Computed values

Nb2Co2CuAg (Pmma) by r2SCAN+rVV10 -> net moment 0.67 μB per atom
Sn9Si7 (Cm), +3.6% biaxial strain in the (001) plane by r2SCAN -> volume 29.3 Å³ per atom
ScGaO3 (R32, no. 155) by LDA -> calculated band gap 3.77 eV
Li2ZrWO6 (R3, no. 146) by MACE-MPA-0 (machine-learned potential) -> volume 11.3 Å³ per atom
KLaTi2O6 (Amm2, no. 38) by LDA (remark: doubtful; without LO-TO splitting) -> top optical phonon 772 cm⁻¹
ordered Ga0.5Al0.5BN2 (Cm, no. 8), (100) plane strained biaxially by -3% by LDA -> mean electron mass 0.56 electron masses
Li2Y (Fd-3m, no. 227) by r2SCAN -> calculated band gap 0.00 eV
GeSi2 (C2/c, no. 15) by PET-OMAD-S (machine-learned potential) -> volume 20.8 Å³ per atom
HgLiTe (Pnma, no. 62) by LAK -> density of states within about 0.4 eV of the Fermi level 0.270 states/eV per atom
Ti3SeS2 (Cm, no. 8), under uniaxial strain of +1.6% in the [100] direction by PBEsol -> lattice constant a 8.763 Å, lattice constant b 3.251 Å, lattice constant c 6.532 Å, density 5.224 g/cm³, mean distance to the nearest neighbour 2.455 Å, shortest distance from S to its first shell of neighbours 2.420 Å
NbZr2SiO8 (P-4m2, no. 115) by r2SCAN (remark: doubtful) -> density of states within about 0.4 eV of the Fermi level 0.220 states/eV per atom
Mo3TiN4 (R-3m, no. 166) by LDA -> energy of formation -1.17 eV per atom